Computed values

GGA-PBEsol gives V2CO (space group P4/mmm) (remark: not the ground state) a lowest zone-center optical phonon frequency (negative if imaginary) of -154.6 1/cm. r²SCAN gives HfNbGaC (space group P-3m1) a ρ_ab (phonon-limited, 300 K) of 40.02 uOhm cm, a 300 K lattice-scattering resistivity along c of 39.30 uOhm cm, an e-ph coupling constant of 0.342 and an electron mean free path at 300 K of 7.207 nm.